Calculated properties

Compound	Case	Functional	Remark	Vertical trap level E$_{T}$ − E$_{V}$(a-InGaZn$_{4}$O$_{7}$) for charge +2 → +3 [eV]	E$_{relax}$ after vertical transition (+2 → +3) [eV]	Mass-weighted structural difference between the equilibrium geometries in charge states +3 and +2 [amu^½ Å]
C interstitial near the amorphous HfO$_{2}$/amorphous InGaZn$_{4}$O$_{7}$ interface	1.1 Å into the amorphous InGaZn4O7 from interface 2, bonded to 3 O at charge +4, bonded to 1 In + 2 O at charge 0	HSE06	one site in one model; a metastable level; the glass itself may hold the carrier; its depth differs with its charge; this method missed its lab check; includes rebonding	0.20	1.88	11.3